Computed values

- Fe2P-type Mn2P (P-62m), on the lattice of Ru2P: PBE net magnetic moment 1.65 μB/atom
- hexagonal Co₂AgCu (P6̄m2): LDA net magnetic moment 0.75 μB/atom
- trigonal CrAsCl (P3m1): rev-vdW-DF2 (remark: not the ground state) net magnetic moment 1.05 μB/atom
- rhombohedral BiFeO₃ (R3m), in the unit cell of BiRuO₃: PBE net magnetic moment 0.80 μB/atom; vs experiment: BiFeO3 (perovskite): saturation moment per atom = 0.01 μB (in a saturating field, 5 K, weak ferromagnetism of canted antiferromagnet, epitaxial film, SQUID magnetometry)